With r2SCAN, we obtain for the (10-10) surface of V3Mo3Si2 in R32 (5.8 Å film) a DOS near E<sub>F</sub> (about ±0.2 eV) of 0.981 states/eV per atom.